First-principles data

Within LDA, Zn$_{2}$CuCd (P4/mmm, #123) (remark: doubtful) is found to have a mean Fermi velocity of 12.22 10⁵ m/s.
Within r²SCAN, Nb2PtNi (P4/mmm) (remark: doubtful) is found to have a mean Fermi velocity of 4.672 10⁵ m/s.
InGa$_{2}$Zr (P4/mmm, #123) was studied in HSE (remark: doubtful), where its mean Fermi velocity equals 6.860 10⁵ m/s.
Within mBEEF, RuLa$_{2}$Se (P4/mmm, #123) (remark: doubtful) is found to have a mean Fermi velocity of 2.832 10⁵ m/s.
SnMg (P$\bar{6}$m2, #187) was studied in PBEsol+SOC (remark: doubtful), where its mean Fermi velocity equals 11.68 10⁵ m/s.
Within r²SCAN, AuPd$_{3}$ (Cmmm, #65) (remark: doubtful) is found to have a mean Fermi velocity of 2.833 10⁵ m/s.
Within r²SCAN, AlZn$_{3}$ (P$\bar{6}$m2, #187) (remark: doubtful) is found to have a mean Fermi velocity of 9.713 10⁵ m/s.
MgBa (Fd$\bar{3}$m, #227) was studied in GGA-PBEsol (remark: doubtful), where its mean Fermi velocity equals 3.552 10⁵ m/s.